Computed values

Au₂Bi₂Sr₃ in C2/m, #12 by r2SCAN+rVV10 => Drude plasma energy ħΩ_p 3.20 eV, RMS Fermi velocity 5.50 ×10⁵ m/s, resistivity–mean free path product (ρλ) 30.4 ×10⁻¹⁶ Ω m², ħω_p,min 1.57 eV, maximum plasma frequency 4.19 eV, ρλ product along the best axis 18.7 ×10⁻¹⁶ Ω m²
Cl₅KNa₄ in R3̄m, #166 by r²SCAN => conduction-band density-of-states effective mass 0.43 mₑ, conduction-band effective DOS at room temperature 7e+18 per cm³, CB1–CB2 separation 0.52 eV, effective mass of holes 6.2 mₑ, valence band DOS mass 5.9 mₑ, effective DOS N_v (T = 300 K) 3.6e+20 per cm³
Co₂Ni₃Pt₄ in C2/m, #12 by r²SCAN => average atomic basin volume of cobalt from Bader analysis 10.4 Å3, average atomic basin volume of nickel from Bader analysis 10.3 Å3, average atomic basin volume of platinum from Bader analysis 16.4 Å3
BaCa2Zn2 in P21/m by r²SCAN => DOS at E_F 0.86 per eV per atom